DFT results

Compound & Case & Theory & Remark & Bond length d(O-Ga) [Å] & Bond length d(O-In) [Å] \\
\hline
amorphous InGaZnO$_{4}$ surface with OH at an areal density of 6.9 nm⁻² & surface O atom (bonded to Ga and In; 2.8 Å below the adsorbate-free surface's top heavy atom) beside the adsorbed product of the step O-H* + O-AlMe(OiPr)* → (O)2Al(OiPr)* + CH4 (earlier: AlMe2(OiPr) monomer binds at O-H and loses Me as CH4), at a coverage of 0.86/nm² & r²SCAN+rVV10 & one small patch, and a learned potential made the glass; the surface is metastable, as it has a lower form; the product may have lower forms & 1.83 & 2.02 \\